Computed values

[RPBE//rev-vdW-DF2] CHC/θ-CuAl2(101) (Al/Cu-terminated), supercell area of 1.41 nm² (remark: not checked against measurements; the surface itself rearranges; lies above a mixture of thinner and denser layers in rev-vdW-DF2): adsorbate formation energy averaged over the layer, 7.1 nm⁻², with chemical potentials set by CH4(g) and H2(g) = 4.15 eV, adsorbate formation energy averaged over the layer, 9.9 nm⁻², with chemical potentials set by CH4(g) and H2(g) = 4.34 eV
[r2SCAN on r2SCAN+rVV10 geometries] clean α-Al2O3(0001) surface, F atom (bonded to S; F-S 1.60 Å) of intact adsorbed SF4, areal coverage of 0.73 per square nanometer (remark: partly dissociated, with a bond stretched by over 18%; at best metastable, as a reacted form is lower): Bader charge on F in the ground state = -0.63 e
[rev-vdW-DF2] clean AlN(10-10), ordered monolayer of the phosphonic acid C11H25O3P (R-PO(OH)2 → RPO3H* + H*, R = undecyl, H* on a surface anion), areal density 3.24 nm⁻², 1-molecule supercell (remark: protons moved, so the layer isn't quite the equation's product): n(gauche) for the tail bonds = 0 per cell, average number of bonds anchoring the adsorbate to the surface = 2 per molecule, average O–Al bond length (molecule–surface) = 1.76 Å
[HSE06] tetragonal strontium titanate, titanium-site nickel (NiTi), spin state with total moment 1 μB for defect charge -1 and 2 μB for defect charge -2 (remark: one charge is never the lowest (negative U); depends on the cell's size; may include a distortion of the host itself): (-/2-) double acceptor level above the valence band = 0.88 eV, (-/2-) double acceptor level below the conduction band = 2.48 eV